Compound & Space group & Theory & Main component Vzz of the EFG tensor at Cu [×10²¹ V/m²] & (Vxx − Vyy)/Vzz at the Cu site & Magnitude of the Cu quadrupole coupling constant [MHz] & Highest NQR transition frequency for Cu [MHz] \\
\hline
C18H24CuN6O10 & P-1 & r2SCAN+rVV10 & -16.8 & 0.21 & 89.5 & 45.1 \\